Computed values

the gas-phase reaction e + TeOF₄ → TeF₄ + O⁺ + 2e was studied in r2SCAN-D4//ωB97X-D3(BJ) (remark: not checked against measurements), where its thermochemical threshold energy at 0 K equals 15.59 eV.

Within PBE0-D3(BJ)//ωB97X-D3(BJ), the reaction VOBr₃(g) + e⁻ → VOBr₂⁺(g) + Br(g) + 2e⁻ (remark: not checked against measurements) is found to have a thermochemical threshold energy at 0 K of 12.26 eV.

Within ωB97M-V//ωB97X-D3(BJ), the gas-phase dissociative ionization e⁻ + MoCl(CO)5 → MoCl(CO)4⁺ + CO + 2 e⁻ (remark: not checked against measurements; a ground state's spin is unsure) is found to have a thermochemical threshold energy at 0 K of 9.00 eV.

the gas-phase dissociative ionization e⁻ + AlF2Cl → AlFCl⁺ + F + 2 e⁻ was studied in PBE0-D3(BJ)//ωB97X-D3(BJ) (remark: not checked against measurements), where its thermochemical threshold energy at 0 K equals 14.67 eV.

Within ωB97M-V//ωB97X-D3(BJ), O⁻ production by DEA to gas-phase MnO₃ with MnO₂ as the neutral fragment (remark: not checked against measurements; unsure, as CCSD(T) disagrees; the double hybrid and the other functionals disagree) is found to have a thermochemical threshold energy at 0 K of 2.01 eV.

the Br-loss channel forming PH⁻ in DEA to gaseous PHBr was studied in CCSD(T)//ωB97X-D3(BJ) (remark: not checked against measurements), where its thermochemical threshold energy at 0 K equals 1.67 eV.

Within B2GP-PLYP-D3(BJ)//ωB97X-D3(BJ), the gas-phase dissociative electron attachment e⁻ + B(SMe)3 → B(SMe)2⁻ + SMe (remark: not checked against measurements) is found to have a thermochemical threshold energy at 0 K of 3.30 eV.

Within r2SCAN-D4//ωB97X-D3(BJ), the gas-phase dissociative ionization e⁻ + GaCl2 → GaCl + Cl⁺ + 2 e⁻ (remark: not checked against measurements) is found to have a thermochemical threshold energy at 0 K of 15.27 eV.

Within r2SCAN-D4//ωB97X-D3(BJ), electron-impact ion-pair formation from gas-phase In(SiCl₃)Cl₂ giving In(SiCl₃)Cl⁺ and Cl⁻ (remark: not checked against measurements) is found to have a thermochemical threshold energy at 0 K of 7.31 eV.

the gas-phase dissociative electron attachment e⁻ + GeHF2 → GeHF + F⁻ was studied in B2GP-PLYP-D3(BJ)//ωB97X-D3(BJ) (remark: not checked against measurements), where its thermochemical threshold energy at 0 K equals 0.50 eV.

the gas-phase dissociative electron attachment e⁻ + SiH(OH)3 → Si(OH)3 + H⁻ was studied in PBE0-D3(BJ)//ωB97X-D3(BJ) (remark: not checked against measurements), where its thermochemical threshold energy at 0 K equals 3.32 eV.

the gas-phase reaction e + SiCl₂(OH₂) → H₂O⁺ + SiCl₂ + 2e was studied in ωB97M-V//ωB97X-D3(BJ) (remark: not checked against measurements), where its thermochemical threshold energy at 0 K equals 12.95 eV.

Within PBE0-D3(BJ)//ωB97X-D3(BJ), the gas-phase dissociative electron attachment e⁻ + HfMe(NMe2)2 → HfMe(NMe2)⁻ + NMe2 (remark: not checked against measurements) is found to have a thermochemical threshold energy at 0 K of 3.64 eV.

Within ωB97M-V//ωB97X-D3(BJ), the gas-phase dissociative electron attachment e⁻ + CrOF3 → CrF3⁻ + O (remark: not checked against measurements; unsure, as CCSD(T) disagrees) is found to have a thermochemical threshold energy at 0 K of 0.97 eV.

the gas-phase dissociative electron attachment e⁻ + BMe2(NEt2) → BMe2⁻ + NEt2 was studied in B2GP-PLYP-D3(BJ)//ωB97X-D3(BJ) (remark: not checked against measurements), where its thermochemical threshold energy at 0 K equals 5.27 eV.

Within r2SCAN-D4//ωB97X-D3(BJ), the gas-phase dissociative ionization e⁻ + CoOBr → CoBr + O⁺ + 2 e⁻ (remark: not checked against measurements) is found to have a thermochemical threshold energy at 0 K of 18.42 eV.

Within r2SCAN-D4//ωB97X-D3(BJ), the gas-phase EI fragmentation pathway InCl₃(NH₃) + e⁻ → [InCl₃]⁺ + NH₃ + 2e⁻ (remark: not checked against measurements) is found to have a thermochemical threshold energy at 0 K of 12.02 eV.

the gas-phase ion-pair formation e⁻ + HfCl3(OEt) → HfCl2(OEt)⁺ + Cl⁻ + e⁻ was studied in r2SCAN-D4//ωB97X-D3(BJ) (remark: not checked against measurements), where its thermochemical threshold energy at 0 K equals 8.76 eV.

Within ωB97M-V//ωB97X-D3(BJ), the gas-phase dissociative ionization e⁻ + GeMe3(StBu) → GeMe2(StBu)⁺ + CH3 + 2 e⁻ (remark: not checked against measurements) is found to have a thermochemical threshold energy at 0 K of 9.29 eV.

Within r2SCAN-D4//ωB97X-D3(BJ), the gas-phase dissociative ionization e⁻ + Fe(CO)5 → Fe(CO)4⁺ + CO + 2 e⁻ (remark: the double hybrid and the other functionals disagree; a ground state's spin is unsure) is found to have a thermochemical threshold energy at 0 K of 9.61 eV.

Within B2GP-PLYP-D3(BJ)//ωB97X-D3(BJ), the gas-phase dissociative electron attachment e⁻ + GeMe3(CH2Ph) → GeMe2(CH2Ph) + CH3⁻ (remark: not checked against measurements) is found to have a thermochemical threshold energy at 0 K of 3.42 eV.

Within ωB97M-V//ωB97X-D3(BJ), the gas-phase dissociative electron attachment e⁻ + WF5(OtBu) → WF5⁻ + OtBu (remark: not checked against measurements) is found to have a thermochemical threshold energy at 0 K of 1.61 eV.

Within PBE0-D3(BJ)//ωB97X-D3(BJ), the gas-phase dissociative electron attachment e⁻ + Si(NEt2)(OMe)2 → Si(NEt2)(OMe) + OCH3⁻ (remark: not checked against measurements) is found to have a thermochemical threshold energy at 0 K of 1.33 eV.

the reaction SnOBr(g) + e⁻ → SnO⁺(g) + Br(g) + 2e⁻ was studied in r2SCAN-D4//ωB97X-D3(BJ) (remark: not checked against measurements), where its thermochemical threshold energy at 0 K equals 11.19 eV.

Within PBE0-D3(BJ)//ωB97X-D3(BJ), the gas-phase dissociative electron attachment e⁻ + GeHFCl → GeHF + Cl⁻ (remark: not checked against measurements) is found to have a thermochemical threshold energy at 0 K of -0.84 eV.

Within r2SCAN-D4//ωB97X-D3(BJ), the gas-phase dissociative electron attachment e⁻ + SnCl3(OiPr) → SnCl2(OiPr) + Cl⁻ (remark: not checked against measurements) is found to have a thermochemical threshold energy at 0 K of -0.08 eV.

the gas-phase ion-pair formation e⁻ + Ta(NtBu)(NEt2)2 → Ta(NtBu)(NEt2)⁻ + NEt2⁺ (rearranged) + e⁻ was studied in B2GP-PLYP-D3(BJ)//ωB97X-D3(BJ) (remark: not checked against measurements), where its thermochemical threshold energy at 0 K equals 8.57 eV.

Within PBE0-D3(BJ)//ωB97X-D3(BJ), the gas-phase ion-pair formation e⁻ + ScCl2(OMe) → ScCl2⁻ + OCH3⁺ (rearranged) + e⁻ (remark: not checked against measurements) is found to have a thermochemical threshold energy at 0 K of 10.84 eV.

the gas-phase dissociative ionization e⁻ + SnMe2F → SnMe2⁺ + F + 2 e⁻ was studied in B2GP-PLYP-D3(BJ)//ωB97X-D3(BJ) (remark: not checked against measurements), where its thermochemical threshold energy at 0 K equals 11.64 eV.

Within CCSD(T)//ωB97X-D3(BJ), the fragmentation of an isolated Ti(SH)₃ molecule into Ti(SH)₂⁻ and SH upon electron attachment (remark: not checked against measurements; a ground state's spin is unsure) is found to have a thermochemical threshold energy at 0 K of 2.08 eV.

Within B2GP-PLYP-D3(BJ)//ωB97X-D3(BJ), the gas-phase dissociative ionization e⁻ + LaCl2(OMe) → LaCl(OMe) + Cl⁺ + 2 e⁻ (remark: not checked against measurements) is found to have a thermochemical threshold energy at 0 K of 18.15 eV.

the gas-phase dissociative ionization e⁻ + CO → C + O⁺ + 2 e⁻ was studied in ωB97M-V//ωB97X-D3(BJ) (remark: not checked against measurements; unsure, as CCSD(T) disagrees), where its thermochemical threshold energy at 0 K equals 24.91 eV.